Computed values

We ran HSE06@PBE on the neutral point defect V_Cl (3-fold site) in orthorhombic BaCl2 (calculated in a cell of 24 atoms) and found that its theoretical largest eigenvalue gap in the neighborhood of the Fermi level is 4.807 eV, its theoretical ε(lowest unoccupied) − ε(highest occupied) is 0.888 eV, its net μ_spin per cell is 1 μB and its max. atomic spin moment ms is 0.019 μB.

When the point defect Br_Se in a sheet of HfSe2 (Br doping level: 7.14%) is calculated with HSE06, the theoretical largest eigenvalue gap in the neighborhood of the Fermi level is 1.131 eV, the theoretical ε(lowest unoccupied) − ε(highest occupied) is 0.000 eV, the net μ_spin per cell is 1 μB and the max. atomic spin moment ms is 0.118 μB.